Computed values

| Crystal | Symmetry | Functional | Result |
|---|---|---|---|
| Na3SF | Pnma, orthorhombic | r2SCAN shifted to the HSE06 gap | RI at 589 nm (along a) 1.81; b-axis refractive index at 589 nm 1.80; refractive index along the c axis at 589 nm 1.80 |
| BaMnO2At | Cmcm | r2SCAN+U+rVV10 shifted to the HSE06 gap | RI at 589 nm (along a) 2.12; b-axis refractive index at 589 nm 2.04; refractive index along the c axis at 589 nm 2.17 |
| PbCdF4 | P4/mmm | r2SCAN shifted to the HSE06 gap | n(E ⊥ c) at 589 nm 1.76; refractive index along the c axis at 589 nm 1.77 |
| Cs3Pb2I3Br4 | Immm, orthorhombic | r2SCAN+rVV10 shifted to the HSE06 gap | RI at 589 nm (along a) 2.17; b-axis refractive index at 589 nm 2.44; refractive index along the c axis at 589 nm 2.12 |
| C14H10ClNO2 | Cc, monoclinic | r2SCAN+rVV10 shifted to the HSE06 gap | refractive index at 589 nm approximately along c* 1.66; b-axis refractive index at 589 nm 1.86; index of refraction at 589 nm along a principal axis tilted 5° from a 1.94 |
| Al2Po3 | Imm2, orthorhombic | r2SCAN shifted to the HSE06 gap + SOC | RI at 589 nm (along a) 3.51; b-axis refractive index at 589 nm 3.68; refractive index along the c axis at 589 nm 3.52 |
| KPuF4 | P4/mmm, tetragonal | r2SCAN shifted to the HSE06 gap | n(E ⊥ c) at 589 nm 1.53; refractive index along the c axis at 589 nm 1.49 |
| BaSrHgSb2 | Cmc21, orthorhombic | r2SCAN+rVV10 shifted to the HSE06 gap | RI at 589 nm (along a) 4.62; b-axis refractive index at 589 nm 4.31; refractive index along the c axis at 589 nm 4.24 |
| CsSrBr2Cl | P4/mmm, tetragonal | r2SCAN+rVV10 shifted to the HSE06 gap | n(E ⊥ c) at 589 nm 1.68; refractive index along the c axis at 589 nm 1.67 |
| AcIF2 | P-3m1 | r2SCAN shifted to the HSE06 gap + SOC | n(E ⊥ c) at 589 nm 1.92; refractive index along the c axis at 589 nm 1.94 |
| C2H5N9O | P21/c, monoclinic | r2SCAN+rVV10 shifted to the HSE06 gap | refractive index at 21° from [001] at a wavelength of 589 nm 1.45; index of refraction at 589 nm along a principal axis tilted 21° from a 1.88; b-axis refractive index at 589 nm 1.88 |
| C10H12AgF3N2O2 | P-1 | r2SCAN+rVV10 shifted to the HSE06 gap | n(589 nm, E nearly ⊥ ac) 1.66; refractive index at 7° from [001] at a wavelength of 589 nm 1.74; index of refraction at 589 nm along a principal axis tilted 22° from a 1.76 |
| C4H6ClCuN10 | P2/c, monoclinic | r2SCAN+rVV10 shifted to the HSE06 gap | refractive index along the c axis at 589 nm 1.45; b-axis refractive index at 589 nm 1.31; refractive index at 589 nm normal to the bc plane 2.01 |
| Sr3MnNb2O9 | P-3m1, trigonal | r2SCAN+U shifted to the HSE06 gap | n(E ⊥ c) at 589 nm 2.17; refractive index along the c axis at 589 nm 2.15 |
| CsKFe4S6 | Amm2, orthorhombic | r2SCAN shifted to the HSE06 gap | RI at 589 nm (along a) 2.93; b-axis refractive index at 589 nm 2.84; refractive index along the c axis at 589 nm 2.30 |
| K3Ce2ScSe6 | C2/m, monoclinic | r2SCAN+rVV10 shifted to the HSE06 gap | refractive index at 589 nm normal to the ab plane 2.08; b-axis refractive index at 589 nm 2.22; RI at 589 nm (along a) 2.22 |
| C11H8Cl2N2OS | P-1, triclinic | r2SCAN+rVV10 shifted to the HSE06 gap | index of refraction at 589 nm along a principal axis tilted 22° from a 1.75; refractive index at 15° from [001] at a wavelength of 589 nm 1.83; refractive index at 589 nm in a direction 23° from the b axis 2.04 |
| Tl3Tb2BiSe6 | C2/m, monoclinic | r2SCAN+rVV10 shifted to the HSE06 gap | b-axis refractive index at 589 nm 3.58; refractive index at 589 nm nearly normal to the bc plane 3.63; refractive index at 5° from [001] at a wavelength of 589 nm 3.76 |
| NaYO2 | C2/c, monoclinic | r2SCAN shifted to the HSE06 gap | refractive index at 589 nm nearly normal to the bc plane 1.81; b-axis refractive index at 589 nm 1.85; refractive index at 9° from [001] at a wavelength of 589 nm 1.87 |
| K2YSbSe4 | P2/m, monoclinic | r2SCAN+rVV10 shifted to the HSE06 gap | refractive index at 589 nm approximately along c* 2.77; b-axis refractive index at 589 nm 3.25; index of refraction at 589 nm along a principal axis tilted 7° from a 3.36 |
| Cu2GaAlO4 | P-3m1, trigonal | r2SCAN shifted to the HSE06 gap | n(E ⊥ c) at 589 nm 2.35; refractive index along the c axis at 589 nm 2.02 |
| C10H13BrO4S | P-1 | r2SCAN+rVV10 shifted to the HSE06 gap | refractive index at 48° from [001] at a wavelength of 589 nm 1.67; index of refraction at 589 nm along a principal axis tilted 45° from a 1.72; refractive index at 43° from [001] at a wavelength of 589 nm 1.76 |
| SrCoNpO5 | C2/c, monoclinic | r2SCAN+U shifted to the HSE06 gap | refractive index at 13° from [001] at a wavelength of 589 nm 2.10; b-axis refractive index at 589 nm 2.20; index of refraction at 589 nm along a principal axis tilted 37° from a 2.22 |
| Li5BiSi2O8 | C2, monoclinic | r2SCAN shifted to the HSE06 gap | refractive index at 11° from [001] at a wavelength of 589 nm 1.82; index of refraction at 589 nm along a principal axis tilted 13° from a 1.86; b-axis refractive index at 589 nm 1.87 |